Formula  Space group  System  Functional  Result
LuCoH6  R-3m  +2.25% biaxial strain in the (0001) plane  PBEsol+DMFT  maximum long-time d-shell magnetic moment in the paramagnetic phase 0.000 Bohr magnetons; largest instantaneous d-shell moment m_inst 1.234 Bohr magnetons
calcium magnesium selenide (CaMg5Se6)  C2/m  -  r²SCAN+rVV10  formation energy from the elements -1.60 eV/atom
InAl2NP2  Imm2  under biaxial strain of +3% in the (001) plane  DFT-r2SCAN  unit cell dimension a 3.882 angstrom; length of lattice vector b 11.39 angstrom; lattice parameter c 5.072 angstrom; mass per unit volume 3.623 g cm⁻³; avg. NN distance rNN 2.114 angstrom; minimum first-shell coordination distance d_min of P 2.373 angstrom
Cd2Zn3SSe4  R3m  -  TASK  calculated band gap 2.29 eV
Cs2MgH4  I4/mmm  +1.6% uniaxial strain along [100], other dimensions held  DFT-PBEsol  wavenumber of the lowest-lying optical phonon at the Brillouin zone centre (negative if imaginary) 61.52 cm^-1
titanium selenide (Ti2Se)  P63/mmc  -  HISS  density of states within about 0.2 eV of the Fermi energy 0.413 states/eV per atom
HfZr3Ge2N2  P3m1  -  DFT-PBEsol  density of states within about 0.2 eV of the Fermi energy 0.389 states/eV per atom; Hill shear modulus 87.43 GPa; modulus of elasticity (Hill average) 224.2 GPa; stiffness matrix element C11 254.4 GPa; stiffness matrix element C12 104.4 GPa; stiffness matrix element C13 140.0 GPa
C15 TiCo2  -  sheared by +5.4% between the [001] and [110] axes  DFT-PBEsol  wavenumber of the lowest-lying optical phonon at the Brillouin zone centre (negative if imaginary) -65.39 cm^-1